Within DD-RSH-CAM with spin-orbit coupling, KCu2NbSe4 [Ama2] is found to have a calculated bandgap difference (lowest direct − fundamental, DD-RSH-CAM) of 0.05 eV.
Within DD-RSH-CAM, beta-NaVO3 is found to have a calculated bandgap difference (lowest direct − fundamental, DD-RSH-CAM) of 0.05 eV.
Within DD-RSH-CAM with spin-orbit coupling, Ag2BeSnS4 [I-42m] is found to have a calculated bandgap difference (lowest direct − fundamental, DD-RSH-CAM) of 0.00 eV.
NaGaTe2 [I4/mcm] was studied in DD-RSH-CAM with spin-orbit coupling, where its calculated bandgap difference (lowest direct − fundamental, DD-RSH-CAM) equals 0.26 eV.
Within DD-RSH-CAM with spin-orbit coupling, chalcopyrite CuBS2 is found to have a calculated bandgap difference (lowest direct − fundamental, DD-RSH-CAM) of 0.00 eV.
Within DD-RSH-CAM with spin-orbit coupling, SrAl2As2O7 [R-3c] is found to have a calculated bandgap difference (lowest direct − fundamental, DD-RSH-CAM) of 0.14 eV.